Computed values

Crystal	Symmetry	System	Functional	Remark	Result
amorphous indium-gallium oxide (2:1 In:Ga)	-	O atom (neighbours Ga at 1.97 Å (which has 5 O), Ga at 1.99 Å (4 O), In at 2.20 Å (5 O), In at 2.48 Å (5 O), In at 2.55 Å (6 O); 2.31 Å from the defect) at an O vacancy with one H 2.7 Å away (charge 0; as H on metal; the missing O was bonded to 2 In and 2 Ga; the metals nearest to the vacant site are In at 1.9 Å, Ga at 2.1 Å, In at 2.2 Å, Ga at 2.5 Å and Ga at 3.6 Å)	HSE06 on r2SCAN geometries	a learned potential made the glass; this form is never the stable one in HSE06	l = 0 component of the spin population in the atom's PAW augmentation sphere 0.006 electrons; p-orbital spin population in the atom's PAW sphere 0.083 electrons
zinc-blende GaAs	F-43m	Pt on Ga's site, charge -2, spin 1/2, about Cs symmetry, nucleus: Pt with 4 As at 2.41 to 2.42 Å, part of the defect and with the most spin	PBEsol on HSE06 geometries	transition-metal guests' couplings missed their lab check; the orbital term is left out, and may be large	anisotropic ¹⁹⁵Pt hyperfine coupling constant b (A∥ = a + 2b) 190 MHz
clean Nb(110)	-	ordered monolayer of the phosphonic acid C12H27O3P (R-PO(OH)2 → RPO3H* + ½ H2, R = dodecyl), areal density 4.34 nm⁻², 1-molecule supercell	rev-vdW-DF2	this kind of calculation missed its lab check; such changes were mostly too negative	work function shift ΔΦ on coating -2.31 eV
W_i (intralayer) in free-standing monolayer 2H-MoS2	-	-	HSE06	the same atoms are lower as another defect; such values missed their lab check	trap level E_t − E_v (+/0) 0.35 eV; trap depth E_c − E_t (+/0) 1.87 eV; defect level ε(+1/0) with respect to the vacuum level -6.02 eV; trap level E_t − E_v (0/-) 2.36 eV; trap depth E_c − E_t (0/-) -0.13 eV; defect level ε(0/-1) with respect to the vacuum level -4.02 eV
Co_6 on NH-terminated TiN(111), NH filling every site of the next N layer	-	most stable configuration found, no reaction with the surface	RPBE	the same calculation in r2SCAN+rVV10 missed its lab check; the intact adatom is only metastable; rests on an intact structure that is metastable against reacting with the surface; an idealized termination	energy gain per atom on clustering of isolated adatoms (positive if clustering is favourable) 0.17 eV; E_detach (one atom to an isolated adatom) 0.05 eV
Cu3Pt	Pm-3m	(100) surface, L12 structure, 18.4 Å slab, relaxed in the 1×1 cell, cut between atomic planes 1.84 Å apart, with Cu and Pt outermost on one side and Cu on the other, on the side cut with Cu and Pt outermost, for the Cu atom 0.01 Å below the outermost atom	r2SCAN	-	outward relaxation relative to the bulk-terminated position -0.03 angstrom; in-plane shift Δr_∥ from the bulk lattice site 0.00 angstrom; net Bader charge 0.24 e; d_min(Cu-Cu) 2.57 angstrom
a-InGaZnO (In:Ga:Zn = 1:1:4)	-	O atom (bonded to 1 Ga and 3 Zn at 1.79 to 2.43 Å), pristine, quenched model 5	r2SCAN with semicore states	such values missed their lab check; a learned potential made the glass	¹⁷O quadrupole coupling constant (C_Q) 3.69 MHz
monoclinic HfO2	P21/c	Mg on Hf's site next to interstitial Li, charge -1	r2SCAN	-	Q_Hf (Bader, single atom at r = 3.8 Å from the defect centre) 2.62 e; Q_Hf (Bader, single atom at r = 4.1 Å from the defect centre) 2.64 e
Y/Cl co-substituted tetragonal ZrO2 of space group P42/nmc, with Y on 3.12% of cation sites and Cl on 1.56% of anion sites	-	0 GPa, Zr31YO63Cl quasirandom supercell, single configuration	LDA	the same calculation in r2SCAN+rVV10 missed its lab check	energy above the polar orthorhombic phase (Pca2_1) 26.4 meV per formula unit
4H-SiC	P6_3mc	S_C-V_Si pair, 4H polytype, charge 0, spin 1, on the hexagonal site of C and the hexagonal site of Si, about Cs symmetry, nucleus: Si with 4 C at 1.82 to 1.92 Å, 3.69 Å from the atom with the most spin, mean of 2 alike	HSE06	the isotropic part lacks core polarization	eigenvalue of A(²⁹Si) closest to zero 9.40 MHz; ²⁹Si A-tensor principal component of second-largest magnitude 10.6 MHz; ²⁹Si A-tensor eigenvalue of greatest magnitude 11.1 MHz
amorphous gallium-zinc oxide (5:1 Ga:Zn)	-	O atom (bonded to 3 Ga; 3.13 Å from the defect) at an O vacancy with one H 2.2 Å away (charge -1; as H on metal; the missing O was bonded to 2 Ga and 1 Zn; the metals nearest to the vacant site are Ga at 1.6 Å, Ga at 1.7 Å, Zn at 2.4 Å, Ga at 3.0 Å and Ga at 3.1 Å)	HSE06 on r2SCAN geometries	such values missed their lab check; a learned potential made the glass; metals trap two of the electrons	¹⁷O quadrupole coupling constant (C_Q) 5.02 MHz
surface obtained by adding 21.8 F atoms per nm² to bare Al(111)	-	recoil ejection of F from the surface, individual trajectory of fluorine recoiling perpendicularly outward from the very top of the slab, initial kinetic energy 9.782 eV, 2 F–Al bonds to the surface, 0 K, 0.83 nm² cell	r2SCAN molecular dynamics	the fragment may still share charge with the slab where its flight was stopped	normal component of the F kinetic energy after 5.53 fs 8.47 eV; normal component of the F kinetic energy after 11.71 fs 6.26 eV; normal component of the F kinetic energy after 17.67 fs 4.68 eV; normal component of the F kinetic energy after 26.07 fs 3.28 eV; normal component of the F kinetic energy after 36.06 fs 2.33 eV; normal component of the F kinetic energy after 45.71 fs 1.83 eV
Au	Fm-3m	Hf migration by the vacancy mechanism, on Au's site, paired with a vacancy of Au	r2SCAN	-	Bader charge on Hf at the saddle point 2.00 e; m_Hf at the TS 0 μB; relaxation volume at the saddle point -1.3 Å³; shortest Hf-Au interatomic distance at the saddle point 2.71 angstrom
O interstitial near the SiO2/Si3N4 interface	-	on the a-Si3N4 side, 1.5 Å from interface 2, bonds to Si: 3 at charge +2, 2 at charge -2	HISS	one site in one model; a metastable level in HSE06; the defect moves or rebonds away from this site; its depth differs with its charge; the same calculation in HSE06 missed its lab check	Fermi level above the amorphous Si3N4 VBM at which charge states 0 and -1 have equal formation energy 3.22 eV; Fermi level above the amorphous Si3N4 VBM at which charge states -1 and -2 have equal formation energy 1.95 eV
gaseous SeF5	-	name: selenium pentafluoride	binary-encounter-Bethe (BEB) theory on G0W0 levels//ωB97X-D3(BJ)	not checked against measurements	position of the maximum in the electron ionisation cross-section 116 eV
reaction AlH2(Me-amd)* → AlH(Me-amd)* + H* on Al-terminated NiAl(100)	-	Me-amd: N,N'-dimethylacetamidinate	rev-vdW-DF2	this method puts whole depositions too far uphill	reaction energy with each species adsorbed separately 0.12 eV